Relaxed structures from a DFT study of F on O's site next to Zr on Y's site in Y2O3 (Ia-3); on the Y site with 6 O at a mean 2.28 Å

They can include metastable forms, forms that only their symmetry keeps from distorting, and reference structures, such as a clean host or a free molecule. Many lattices were held, and may come from another functional. Learned potentials proposed many of the starting structures, and made any amorphous part.

A supercell with the defect (1 F, 95 O, 63 Y and 1 Zr atoms, charge +1, net moment 1 μB), relaxed in HSE06:
160
Lattice="0 -10.6089 -10.6089 -10.6089 10.6089 0 10.6089 0 -10.6089" pbc="T T T"
O 6.799 -6.679 -20.177
O 9.561 -9.111 -19.847
O 1.373 -1.038 -19.73
Y 7.617 -5.293 -18.582
Y -2.307 0.008 -18.586
Y 5.314 -2.654 -18.231
Y -0.003 2.662 -18.226
O 9.23 -6.344 -17.411
O 3.914 -4.242 -17.394
O 1.383 1.045 -17.409
O 6.346 -6.785 -17.297
O 1.044 -3.804 -17.262
O -1.05 -1.487 -17.316
O 6.788 -3.923 -16.962
O -1.483 1.378 -16.969
O 3.773 -1.374 -16.923
Y 0.007 0.005 -15.963
Y 7.959 -7.612 -15.916
Y 5.309 -5.307 -15.92
Y 2.663 -2.967 -15.937
Y -2.666 -2.283 -15.944
Y -5.302 0.002 -15.908
Y 2.654 2.306 -15.912
O 3.829 -6.694 -14.86
O 9.118 -3.926 -14.87
O -3.804 1.37 -14.862
O -1.354 -3.786 -14.775
O 1.329 -1.516 -14.769
O 4.195 -3.814 -14.52
O -4.243 -1.498 -14.526
O 6.338 -1.497 -14.53
O -1.387 -0.994 -14.479
O 1.048 1.449 -14.546
O -1.04 3.81 -14.539
O 3.924 -9.568 -14.428
O 6.686 -6.347 -14.429
F 1.426 -4.413 -14.443
O 3.913 1.028 -14.415
Y 5.332 -7.984 -13.618
Zr -0.273 -2.404 -13.463
Y -2.278 -5.296 -13.263
Y 2.294 -0.018 -13.266
Y 7.608 -0.003 -13.257
Y -2.301 5.302 -13.262
Y 3.094 -5.369 -13.198
Y -2.998 -0.033 -13.201
Y 0.009 -7.951 -12.924
Y 5.303 -2.652 -12.908
Y -5.312 -2.65 -12.905
Y -0.001 2.647 -12.922
O 1.408 -6.337 -12.122
O 6.684 -4.262 -12.099
O -3.887 -4.248 -12.107
O -0.937 -3.808 -12.053
O 3.901 -1.06 -12.096
O -6.705 -1.042 -12.095
O -1.39 1.081 -12.105
O 1.384 4.244 -12.097
O 4.287 -6.804 -11.98
O 1.003 -1.561 -12.038
O -4.261 1.48 -11.982
O 6.346 1.486 -11.991
O 4.265 3.814 -11.986
O -1.042 6.792 -11.988
O 1.486 -9.216 -11.659
O -1.479 -6.664 -11.668
O 6.784 -1.384 -11.654
O 1.488 1.338 -11.668
O -1.487 3.928 -11.652
O 3.831 -3.941 -11.634
O -3.888 -1.379 -11.611
Y -2.622 -2.959 -10.65
Y 2.657 -7.617 -10.596
Y -5.291 -5.296 -10.611
Y 0.029 -5.305 -10.608
Y -7.962 -2.303 -10.61
Y 2.654 -2.318 -10.601
Y -5.325 0.005 -10.598
Y -0.058 -0.03 -10.634
Y 5.299 0.001 -10.61
Y -2.655 2.311 -10.606
Y 7.956 2.314 -10.618
Y 2.652 2.986 -10.614
Y -5.284 5.305 -10.584
Y 0.001 5.298 -10.612
Y -2.648 7.609 -10.614
O 1.501 -3.928 -9.557
O 3.815 1.377 -9.564
O -3.81 3.927 -9.553
O 1.49 6.684 -9.553
O -1.488 9.231 -9.576
O -1.504 -1.38 -9.526
O -6.809 1.389 -9.55
O 1.052 -6.793 -9.237
O -1.37 -4.255 -9.159
O -4.248 -3.796 -9.239
O -6.367 -1.485 -9.211
O 4.256 -1.5 -9.229
O 1.372 -1.052 -9.151
O -1.049 1.477 -9.236
O 1.051 3.809 -9.224
O -4.252 6.796 -9.218
O 6.684 1.047 -9.13
O -3.933 1.051 -9.111
O -6.678 4.259 -9.115
O 3.926 4.264 -9.121
O -1.379 6.347 -9.116
Y -0.001 -2.652 -8.299
Y -5.304 2.651 -8.292
Y 5.305 2.654 -8.307
Y -0.003 7.963 -8.318
Y -7.615 0.007 -7.963
Y 2.994 -0.002 -7.963
Y -3.006 5.308 -7.963
Y 2.31 5.303 -7.964
Y 2.314 -5.304 -7.948
Y -2.317 0.001 -7.947
Y 0.003 2.631 -7.622
Y -5.31 7.961 -7.607
O -3.942 -1.045 -6.789
O 1.38 1.047 -6.799
O -1.383 4.27 -6.797
O -6.671 6.347 -6.79
O -3.923 9.564 -6.796
O 1.05 -3.815 -6.683
O -1.049 -1.491 -6.677
O -6.35 1.486 -6.676
O 4.259 1.488 -6.686
O -4.255 3.815 -6.676
O 3.817 -1.38 -6.351
O -9.118 3.921 -6.35
O -1.49 1.388 -6.348
O 1.469 3.942 -6.333
O -3.782 6.68 -6.323
Y -0.058 5.293 -5.384
Y 0.001 -5.303 -5.304
Y -2.654 -2.308 -5.3
Y -5.302 0.003 -5.297
Y -0.004 -0.004 -5.302
Y 2.654 2.303 -5.304
Y -2.664 2.991 -5.301
Y -5.303 5.305 -5.292
Y -7.956 7.61 -5.299
O 1.487 -1.38 -4.261
O -3.82 1.379 -4.258
O -6.787 3.918 -4.256
O 1.04 1.496 -3.929
O -1.037 3.861 -3.946
O -6.349 6.79 -3.92
O -1.386 -1.044 -3.813
O -3.904 4.266 -3.807
O -9.228 6.347 -3.811
Y -0.001 -2.654 -3
Y -5.306 2.652 -2.994
Y 2.3 -0.001 -2.654
Y -7.609 5.303 -2.647
O -1.38 1.061 -1.502
O -9.571 9.123 -1.38
O -6.788 6.684 -1.041
Y -0.002 0.007 -0.009
